Calculated properties

Within PBE0-D3(BJ)//ωB97X-D3(BJ), the gas-phase dissociative electron attachment e⁻ + Al(NCO)3 → Al(NCO)2 + NCO⁻ (remark: not checked against measurements) is found to have a thermochemical threshold energy at 0 K of 1.76 eV.
Within CCSD(T)//ωB97X-D3(BJ), the gas-phase dissociative ionization e⁻ + Cu(OEt) → Cu + OEt⁺ (rearranged) + 2 e⁻ (remark: not checked against measurements) is found to have a thermochemical threshold energy at 0 K of 9.04 eV.